Calculated properties

## otherwise clean Si(001)-(2×1) surface, reaction SiH2Cl* → SiH2* + Cl* (decomposition of an adsorbed fragment; the group's Cl moves to a surface Si atom that is two bonds from its site, and its Si atom bonds to a surface Si atom that is bonded to its site) at neighbouring atoms of two dimers in one row (Si-SiH2Cl and Si-Cl), 2.36 nm² cell
transition-state theory on r2SCAN+rVV10 results
remark: this method missed its lab check on barriers; a spin crossing wasn't calculated; its electronic state is in doubt
log10[k(400 °C)/s⁻¹]: 7.9
log10[k(600 °C)/s⁻¹]: 8.8
log10[k(800 °C)/s⁻¹]: 9.4
log10[k(1000 °C)/s⁻¹]: 9.8